First-principles data

[r2SCAN] Na4CuNiS4 (space group I222): net spin moment = 0.00 μ_B/atom
[r2SCAN] monoclinic Sr2(CN2)Br2 (space group C2/m, monoclinic): net spin moment = 0.00 μ_B/atom
[r2SCAN] tetragonal YMn4Th3N8 (space group P4/mmm, tetragonal): net spin moment = 0.00 μ_B/atom
[r²SCAN+rVV10] tetragonal Na4Pt2Be (space group I4/mmm, tetragonal): net spin moment = 0.00 μ_B/atom
[r2SCAN] monoclinic V2O2F (space group C2/c, monoclinic): net spin moment = 0.00 μ_B/atom
[r2SCAN] thenardite (Na2SO4) (space group Fddd): net spin moment = 0.00 μ_B/atom
[r²SCAN+rVV10] monoclinic Y3RuI3 (space group P2_1/m, monoclinic): net spin moment = 0.00 μ_B/atom
[r²SCAN+rVV10] orthorhombic FeSeBr (space group Pca2_1, orthorhombic): net spin moment = 0.00 μ_B/atom